1. TaWS4 [P-6m2], neutral vacancy on the tungsten sublattice, 24-site supercell, all Δμ = 0 relative to the elemental phases: SevenNet-0 (machine-learned potential) (remark: doubtful: it includes the strain energy of another functional's geometry) ΔE_f 4.32 eV
2. Cd3BeS2Se2 [Cmm2], neutral interstitial fluorine, 32-site supercell, all Δμ = 0 relative to the elemental phases: r²SCAN ΔE_f -1.93 eV
3. MgZn2O3 [R3], neutral vacancy on the oxygen sublattice (site 1 of 4), 24-site supercell, all Δμ = 0 relative to the elemental phases: DFT-LDA (remark: doubtful: it includes the strain energy of another functional's geometry) ΔE_f 4.63 eV
4. Ba2SrTi3O9 [P4mm], neutral vacancy on the oxygen sublattice (site 4 of 6), 30-site supercell, all Δμ = 0 relative to the elemental phases: AM05 (remark: doubtful: it includes the strain energy of another functional's geometry) ΔE_f 5.32 eV
5. GaAlPAs [Pmm2], neutral gallium-on-arsenic antisite, 32-site supercell, all Δμ = 0 relative to the elemental phases: r²SCAN ΔE_f 3.06 eV
6. Si (silicon) [I4_1/amd], neutral interstitial oxygen, +1% biaxial (001) strain, 32-atom supercell, elemental reference states: AM05 (remark: doubtful: it includes the strain energy of another functional's geometry) ΔE_f -2.37 eV
7. Sn2Si3C4Ge [P3m1], neutral germanium-on-carbon antisite (next to 1 Si), 40-site supercell, all Δμ = 0 relative to the elemental phases: PET-MAD-S 1.6 (machine-learned potential) ΔE_f 3.32 eV
8. monoclinic GaAlO3, neutral vacancy on the oxygen sublattice (next to 3 Al and 1 Ga), 30-site supercell, all Δμ = 0 relative to the elemental phases: PBE+D3(BJ) (remark: doubtful: it includes the strain energy of another functional's geometry) ΔE_f 5.17 eV
9. Li3Ag [Fm-3m], neutral silver-on-lithium antisite (next to 8 Li), supercell of 32 atoms, under lithium-rich conditions: LAK (remark: doubtful: it includes the strain energy of another functional's geometry) ΔE_f 0.15 eV
10. Zr2TiSnS8 [C2/m], neutral tin-on-sulfur antisite (next to 1 Sn and 2 Zr), 24-site supercell, all Δμ = 0 relative to the elemental phases: PET-OMat-S (machine-learned potential) ΔE_f 0.74 eV
11. TiO2 (titanium dioxide) [C222_1], neutral vacancy on the oxygen sublattice (site 1 of 3), supercell of 36 atoms, under oxygen-rich conditions: r²SCAN ΔE_f 6.24 eV
12. NbWMo2S8 [P3m1], neutral tungsten-on-molybdenum antisite (site 2 of 2), 36-site supercell, all Δμ = 0 relative to the elemental phases: PBE+D3(BJ) ΔE_f 0.16 eV
13. CSi2 [P3m1], neutral C-on-Si antisite (next to 4 C), 24-atom cell, Si-rich: GGA-PBE ΔE_f 3.85 eV
14. Ti2HfCN2 [I4/mmm], neutral vacancy on the titanium sublattice, 30-site supercell, all Δμ = 0 relative to the elemental phases: GGA-PBEsol ΔE_f 4.16 eV
15. TlAlSSe [R3m], neutral Se vacancy, 28-atom cell, from the pure elements: SevenNet-0 (machine-learned potential) ΔE_f 0.74 eV
16. Zr2CS MAX phase [P63/mmc], neutral S vacancy, 32-atom cell, from the pure elements: r²SCAN ΔE_f 4.51 eV
17. Mo4S3Te5 [Cm], neutral vacancy on the tellurium sublattice (site 3 of 5), 24-site supercell, all Δμ = 0 relative to the elemental phases: MACE-MPA-0 (machine-learned potential) (remark: doubtful: it includes the strain energy of another functional's geometry) ΔE_f 2.07 eV
18. Al2InGaO6 [R3], neutral O vacancy (3-fold site), 40-atom cell, from the pure elements: MACE-MPA-0 (machine-learned potential) ΔE_f 6.07 eV
19. BiFeO2S [P4mm], neutral interstitial fluorine, 30-site supercell, all Δμ = 0 relative to the elemental phases: r²SCAN (remark: doubtful: it includes the strain energy of another functional's geometry) ΔE_f -0.99 eV
20. wurtzite aluminum nitride [P6_3mc], neutral vacancy on the nitrogen sublattice, -0.5% biaxial (0001) strain, 36-atom supercell, N-rich conditions: MACE-MPA-0 (machine-learned potential) ΔE_f 5.35 eV
21. SnC (tin carbide) [P6_3mc], neutral carbon self-interstitial, supercell of 36 atoms, under tin-rich conditions: rVV10 (remark: doubtful: it includes the strain energy of another functional's geometry) ΔE_f 3.58 eV
22. TiSi (titanium monosilicide) [Cmmm], neutral silicon-on-titanium antisite, supercell of 32 atoms, under silicon-rich conditions: PET-MAD-S 1.6 (machine-learned potential) ΔE_f 0.69 eV
23. Li2ZnSi3 [Cm], neutral Li-on-Si antisite (next to 3 Li and 4 Si), 24-atom cell, from the pure elements: PET-OMAD-S (machine-learned potential) ΔE_f 0.32 eV
24. In6Ga2PAs7 [Pm], neutral interstitial lithium, 32-site supercell, all Δμ = 0 relative to the elemental phases: SevenNet-l3i5 (machine-learned potential) ΔE_f -0.41 eV